| formula | space group | system | theory | result |
|---|---|---|---|---|
| tetragonal NiAg8 | I4/mmm | neutral O interstitial, periodic cell with 27 atoms | r2SCAN | average DOS within approximately ±0.4 eV of the Fermi level 0.351 states/eV per atom; spin polarization near E_F -2.47 %; net magnetic moment of the simulation cell (spin only) 0.817 μB; largest single-site spin moment (m_max) 0.759 μB |
| tetragonal Zr2Nb2CN | P4mm | Hf dopant on a Zr site (next to 1 N), Hf doping level: 25% | LDA | average DOS within approximately ±0.4 eV of the Fermi level 0.686 states/eV per atom |